Calculated properties

[r2SCAN] ScHf4N4 in I4/m, neutral Sc vacancy, 36-atom cell, from the pure elements: energy of formation = 2.50 eV
[HSE06] Sc3Ga in Pm-3m, neutral O interstitial, 32-atom cell, Sc-rich (remark: doubtful: it includes the strain energy of another functional's geometry): energy of formation = -6.62 eV
[rVV10] Zr₂HfSe₃Te₃ in P3m1, trigonal, V_Zr× defect (next to 3 Se and 3 Te), pure-element reservoirs, 36-atom supercell: energy of formation = 4.54 eV
[HSE06] ordered InSe₀.₅S₀.₅, V_In× defect (next to 1 In, 2 S and 1 Se) in a sheet, pure-element reservoirs, 32-atom supercell (remark: doubtful: it includes the strain energy of another functional's geometry): energy of formation = 3.29 eV
[HSE06] Ga₃Pd₂Y₂ in C2/m, monoclinic, Pd_Y× defect, pure-element reservoirs, 28-atom supercell (remark: doubtful: it includes the strain energy of another functional's geometry): energy of formation = 1.10 eV
[PBEsol] AlSr₂GeAs in P1̄, triclinic, V_Sr× defect (8-fold site), pure-element reservoirs, 30-atom supercell: energy of formation = 3.30 eV
[LDA] Pb₇Se₃Te₄ in P1, triclinic, V_Te× defect (site 3 of 4), pure-element reservoirs, 42-atom supercell (remark: doubtful: it includes the strain energy of another functional's geometry): energy of formation = 2.49 eV
[PBEsol] Sn₄Pt₃La₂Mg in P4̄m2, tetragonal, V_Pt× defect (4-fold site), pure-element reservoirs, 30-atom supercell: energy of formation = 2.21 eV
[SOGGA] Ge₁₁Si in P4̄m2, tetragonal, V_Si× defect, 48-atom simulation cell, Ge-rich chemical potentials (remark: doubtful: it includes the strain energy of another functional's geometry): energy of formation = 2.47 eV
[HSE06] Ru5Pt in P-62m, neutral Ru vacancy (next to 2 Pt and 10 Ru), 36-atom cell, Ru-rich (remark: doubtful: it includes the strain energy of another functional's geometry): energy of formation = 2.45 eV
[PBEsol] Sn₂GaAu₇Sb₂ in I4/mmm, tetragonal, Ga_Sn× defect, pure-element reservoirs, 24-atom supercell: energy of formation = 0.01 eV
[r²SCAN+SOC] CuAgZr in P6̄m2, hexagonal, Cᵢ× defect, pure-element reservoirs, 36-atom supercell (remark: doubtful: it includes the strain energy of another functional's geometry): energy of formation = 1.11 eV